Calculated properties

Within PET-OMAD-S (machine-learned potential), 2H-copper gallium oxide (11-20) (P63/mmc, no. 194) (film thickness 7.6 Å) is found to have an E_surf of 1.07 J m-2.